crystal & symmetry & functional & result \\
\hline
Dion–Jacobson layered perovskite CsBa2Ta3O10 & - & r2SCAN & total magnetic moment per atom 0.00 μB per atom \\
PbMg2O4 & Imma & r2SCAN & rigidity modulus 64 GPa; elastic modulus 164 GPa \\
Ca3Be3AsP3 & P63mc & r2SCAN & rigidity modulus 48 GPa; elastic modulus 116 GPa \\
Li2NiSi & F-43m & a learned potential, on a structure that the potential relaxed and DFT didn't & MLIP-relaxed volume (no DFT relaxation) 11.46 Å³/atom; MLIP formation energy (MLIP-relaxed structure, no DFT relaxation) -0.338 eV/atom; ΔE_MLIP vs. competing phases (MLIP-relaxed, not DFT-relaxed) 42 meV atom⁻¹ \\